Simulation summary

Task: estimate the HISS result for V_O in low-density a-InGaZnO4 (5.24 g/cm³) (32 sites able to capture electrons sampled, E_F − E_CBM = 0) (remark: a learned potential made the glass; not checked against measurements).
Answer: percentage of sites favoring the +2 charge state energetically 9 %